Formula, Case, Functional, Remark, Result
the gas-phase dissociative ionization e⁻ + Zr(NMe2)(OH)3 → Zr(OH)3⁺ + NMe2 + 2 e⁻, -, PBE0-D3(BJ)//ωB97X-D3(BJ), not checked against measurements, thermochemical threshold energy at 0 K 9.88 eV
clean monoclinic ZrO2(-111) surface, "O atom (bonded to Mo, and to Zr of the surface) of intact adsorbed MoO2Cl2, adsorbate coverage of 0.75 per nm²", PBEsol ΔSCF on r²SCAN+rVV10 geometries, "its lab check passed, but had no case like this; at best metastable, as a reacted form is lower", "core-level O 1s binding energy (from the vacuum level of the adsorbate-free surface, calibrated to one measured line) 535.88 eV; core-level O 1s binding-energy shift (relative to the substrate's own line) 0.54 eV"
"missing O atom with F added, near the boundary of amorphous HfO2 on amorphous InGa3Zn2O8", 0.7 Å from interface 2 on the amorphous InGa3Zn2O8 side, HISS, one site in one model; not checked against measurements, binding energy (positive if bound) relative to a free F atom (charge +1 before and after) 6.44 eV
CH3C(CH)O/Co(0001) adsorption system, -, rev-vdW-DF2, this method missed its lab check, "formation energy (against CH4(g), H2O(g) and H2(g)) 2.56 eV"